Simulation summary

Task: estimate the r²SCAN result for Y2Ni4AuGe3 in P-4m2.
Answer: interband ε2 (0.5 eV) 69, interband ε2 (0.75 eV) 40, interband ε2 (1 eV) 24, interband ε2 (1.25 eV) 18, interband ε2 (1.5 eV) 15 and interband ε2 (2 eV) 17

Task: estimate the r²SCAN result for YZr2B6 in P6/mmm.
Answer: interband ε2 (3 eV) 14 and interband ε2 (5 eV) 9.1